Simulation summary

- Ba₃Pd₃Pt (space group C2/m): r²SCAN E_form -0.60 eV atom⁻¹
- Sc₅Pd₆Ag (space group Immm): r²SCAN E_form -0.83 eV atom⁻¹
- CaSn₂F₆ (space group C2/c): r²SCAN E_form -2.98 eV atom⁻¹
- Cs₃AcPu₂S₆ (space group C2/m): r2SCAN+rVV10 E_form -2.02 eV atom⁻¹